Computed values

- MoRe2O9 [P4/mmm], +2% biaxial strain in the (100) plane: MACE-MPA-0 (machine-learned potential) volume 14 Å³/atom
- Ga3AlAs4 [Pm], +1% biaxial strain in the (001) plane: DFT (PBEsol) longest Ga bond length in the first coordination shell 2.481 Å, strain component in the direction normal to (001) -0.430 %
- Ni2TeCS2 [P21], +1% biaxial strain in the (001) plane: DFT-LDA mean density of states in a window of roughly ±0.4 eV centred on E_F 0.562 states/eV per atom
- Sc₄BN₅ [C2/m]: DFT (PBEsol) volume 10 Å³/atom
- Zr₂TiGeO₈ [Cm]: DFT (PBEsol) average electron effective mass 1.62 m_e
- ZnGeS₂ [R3̄m]: DFT (PBEsol) volume 17 Å³/atom
- FeB-type MnB [Pnma], at 4.5 GPa: r2SCAN meta-GGA mean density of states in a window of roughly ±0.2 eV centred on E_F 0.221 states/eV per atom, spin polarization P close to the Fermi level -0.59 %, highest spin magnetic moment among all atomic sites 2.189 Bohr magnetons
- NiBr₂ (nickelous bromide) [P3̄m1], input structure in space group C2/m: r2SCAN meta-GGA highest spin magnetic moment among all atomic sites 1.503 Bohr magnetons [observed: NiBr2 (CdCl2 type, R-3m): ordered moment 2 μB (for Ni)]
- Ca₃Ru₂ [P4₁32]: DFT (PBEsol) mean density of states in a window of roughly ±0.4 eV centred on E_F 0.942 states/eV per atom
- Ga₈SnGeO₁₆ [P1̄], under biaxial strain of -3% in the (010) plane: MACE-MPA-0+D3(BJ) (machine-learned potential) volume 11 Å³/atom
- LiBS₂ (lithium metathioborate) [P3m1], uniaxially strained by +2% along [0001], zero transverse strain: r2SCAN meta-GGA calculated smallest valence-to-conduction band gap at the same k-point 1.547 eV
- monoclinic HfO2 [P21/c], at 12 GPa: DFT (PBEsol) longest O bond length in the first coordination shell 2.159 Å, volumetric change -6.614 %
- Ag2AlGaSe4 [I-4]: PET-OMAD-S+D3(BJ) (machine-learned potential) volume 23 Å³/atom
- PbZnTe₂ [R3̄m]: DFT (PBE) mean density of states in a window of roughly ±0.2 eV centred on E_F 0.191 states/eV per atom, Fermi-surface average of v_F 5.973 10⁵ m/s
- WMoO₆, 2D sheet: HSE06@PBE (remark: doubtful) conduction band minimum below the vacuum level 6.8 eV
- Ge₃Sn [P2₁/m], under biaxial strain of +1.6% in the (001) plane: GFN1-xTB (tight binding) E(ε) − E(0) 4.207 meV atom⁻¹, average in-plane stress (σ_xx + σ_yy)/2 (tensile > 0) 1.603 GPa